DFT results

GdGeOP (R3̄m) / r²SCAN+rVV10 / formation energy -1.84 eV/atom
LiMnScCl6 (P-31c) / HSE06 / sizes of the largest moments within atomic spheres (Mn) 4.54 μB
HfRu3B (Pm-3m) / r2SCAN / volume 13.7 Å³/atom
GaNi₂P (P2₁/c) / r2SCAN / states at the Fermi level 0.32 per eV per atom
Al₂CaO₈Si₂ (P3̄c1) / HSE06 / theoretical band gap 6.64 eV
Ti4SiC2Sb (P-6m2) / r2SCAN / quadrupole coupling size (Sb) 348 MHz / highest NQR line (Sb) 104 MHz
BaF₆Ni (R3̄m) / r²SCAN+U / field gradient Vzz (Ba) -2.79 ×10²¹ V/m² / field gradient's asymmetry (Ba) 0.00 / quadrupole coupling size (Ba) 15.9 MHz / highest NQR line (Ba) 7.97 MHz / field gradient Vzz (Ni) 0.61 ×10²¹ V/m² / field gradient's asymmetry (Ni) 0.00
Mg5Rh6Te (Cmmm) / r2SCAN / states at the Fermi level 0.24 per eV per atom
F₂NiO₄ (Pca2₁) / r²SCAN+rVV10 / elastic constant (C11) 23.7 GPa / elastic constant (C12) 7.4 GPa / elastic constant (C13) 15.1 GPa / elastic constant (C22) 19.2 GPa / elastic constant (C23) 7.5 GPa / elastic constant (C33) 53.3 GPa
Cs₂Cu₂K₄O₅ (C2) / r²SCAN+U / mean Bader charge (Cs) 0.78 e / mean Bader charge (K) 0.80 e / mean Bader charge (Cu) 0.87 e / mean Bader charge (O) -1.30 e
Al2VBr8 (C2/c) / r²SCAN+U+rVV10 / Curie Weiss temperature -3.2 K
Br₆GaInZr (P3̄1c) / r²SCAN+rVV10 shifted to the HSE06 gap / theoretical onset above band gap 0.09 eV / onset of direct absorption at 10 per μm 2.51 eV / direct absorption at 589 nm 0.00 per μm / efficiency of an ideal solar cell 0.5 μm thick by direct absorption 14.6 %